compound & symmetry & system & method & result & experimental value \\
\hline
hexagonal diamond Si & P63/mmc & (0001) surface, 15.9 Å film, hydrogen-capped & DFT (PBE) & calculated direct gap E_g,dir 1.197 eV & bulk Si (phase not stated): smallest direct gap 3.4 eV (4.2 K, at the Γ point) \\
Ta2NbAlCN3 & Pmm2, #25 & - & MACE-MPA-0 (machine-learned potential) & formation enthalpy -0.8 eV per atom & - \\